| compound | space group | system | method | remark | result |
|---|---|---|---|---|---|
| Nb2WVS8 | Pmm2 | - | PBEsol+DMFT | - | largest lasting moment of a d shell in the paramagnet 0.735 μB; largest instantaneous moment of a d shell 1.897 μB; mass enhancement of the quasiparticles 1.437 |
| Fe3In4 | C2/m | - | PBEsol+DMFT | - | largest lasting moment of a d shell in the paramagnet 2.340 μB; largest instantaneous moment of a d shell 2.601 μB |
| TiAu2 | I4/mmm | Sc(Ti) defect, 1 in 9 | PBEsol+DMFT | - | largest lasting moment of a d shell in the paramagnet 0.449 μB; largest instantaneous moment of a d shell 1.690 μB |
| CoTeBr | Cm | V(Co) (q = 0) defect, 36-atom cell | PBEsol+DMFT | - | largest lasting moment of a d shell in the paramagnet 0.144 μB; largest instantaneous moment of a d shell 1.374 μB |
| TaVN | P3m1 | (11-20) surface, 4.5 Å film | PBEsol+DMFT | - | largest lasting moment of a d shell in the paramagnet 0.172 μB; largest instantaneous moment of a d shell 1.804 μB; mass enhancement of the quasiparticles 1.143 |
| Ir2CoZn | - | (110)-oriented film, about 8 Å thick, with Ru for the outermost Co | PBEsol+DMFT | - | largest lasting moment of a d shell in the paramagnet 0.604 μB; largest instantaneous moment of a d shell 1.570 μB; mass enhancement of the quasiparticles 1.338 |
| TaCrB4 | P6/mmm | (11-20) surface, 7.6 Å film | PBEsol+DMFT | - | largest lasting moment of a d shell in the paramagnet 0.689 μB; largest instantaneous moment of a d shell 2.012 μB; mass enhancement of the quasiparticles 1.385 |
| ε-Fe5Al8 | - | - | PBEsol+DMFT | - | largest lasting moment of a d shell in the paramagnet 1.269 μB; largest instantaneous moment of a d shell 2.030 μB |
| ZrCoPt2 | I4/mmm | V(Zr) (q = 0) defect, 36-atom cell | PBEsol+DMFT | - | largest lasting moment of a d shell in the paramagnet 1.555 μB; largest instantaneous moment of a d shell 1.845 μB |
| Ti3V | - | (110)-oriented film, about 11 Å thick, with Hf for the outermost Ti | PBEsol+DMFT | - | largest lasting moment of a d shell in the paramagnet 0.436 μB; largest instantaneous moment of a d shell 1.987 μB; mass enhancement of the quasiparticles 1.268 |
| Pt3Cu | - | (110)-oriented film, about 10 Å thick ({100} on the underlying cubic axes), with Ti for the outermost Pt | PBEsol+DMFT | - | largest lasting moment of a d shell in the paramagnet 0.664 μB; largest instantaneous moment of a d shell 1.705 μB; mass enhancement of the quasiparticles 1.402 |
| K2VBr6(111) surface | Fm-3m | 11.7 Å film | PBEsol+DMFT | - | largest lasting moment of a d shell in the paramagnet 1.113 μB; largest instantaneous moment of a d shell 1.746 μB |
| CrIrAl2(110) surface | Fm-3m | 6.4 Å film | PBEsol+DMFT | - | largest lasting moment of a d shell in the paramagnet 3.893 μB; largest instantaneous moment of a d shell 4.048 μB |
| CrCo3 | P6_3/mmc | - | PBEsol+DMFT | - | largest lasting moment of a d shell in the paramagnet 0.261 μB; largest instantaneous moment of a d shell 2.056 μB; mass enhancement of the quasiparticles 1.543 |
| Ir5Co(10-10) surface | P-62m | 16.1 Å film | PBEsol+DMFT | not the ground state | largest lasting moment of a d shell in the paramagnet 0.593 μB; largest instantaneous moment of a d shell 1.590 μB; mass enhancement of the quasiparticles 1.225 |
| SrRu2O6 | P-31m | - | PBEsol+DMFT | - | largest lasting moment of a d shell in the paramagnet 0.790 μB; largest instantaneous moment of a d shell 1.860 μB |
| Hf2ZrV2Se10 | C2/m | ultrathin sheet, 1 layer | PBEsol+DMFT | - | largest lasting moment of a d shell in the paramagnet 1.205 μB; largest instantaneous moment of a d shell 2.039 μB; mass enhancement of the quasiparticles 1.989 |
| Sr2CuO2ClBr | I4mm | - | PBEsol+DMFT | - | largest lasting moment of a d shell in the paramagnet 0.812 μB; largest instantaneous moment of a d shell 0.922 μB |
| Zn2SbNi3O8 | R-3m | In(Zn) defect, 1 in 4 | PBEsol+DMFT | not the ground state | largest lasting moment of a d shell in the paramagnet 1.839 μB; largest instantaneous moment of a d shell 1.886 μB |
| Heusler TiCo2Al | - | - | PBEsol+DMFT | - | largest lasting moment of a d shell in the paramagnet 0.337 μB; largest instantaneous moment of a d shell 1.582 μB |
| Co8N | Fm-3m | C(N) defect, 1 in 4 | PBEsol+DMFT | - | largest lasting moment of a d shell in the paramagnet 1.298 μB; largest instantaneous moment of a d shell 1.784 μB |
| Y2MnS4 | Cmc2_1 | V(Y) (q = 0) defect (7-fold site), 28-atom cell | PBEsol+DMFT | not the ground state | largest lasting moment of a d shell in the paramagnet 4.739 μB; largest instantaneous moment of a d shell 4.766 μB |
| IrRhZnAl(110) surface | F-43m | 8.4 Å film | PBEsol+DMFT | - | largest lasting moment of a d shell in the paramagnet 0.062 μB; largest instantaneous moment of a d shell 1.115 μB; mass enhancement of the quasiparticles 1.065 |
| FeSi-type PdAl | - | Mo(Al) defect, 1 in 16 | PBEsol+DMFT | - | largest lasting moment of a d shell in the paramagnet 0.576 μB; largest instantaneous moment of a d shell 1.967 μB |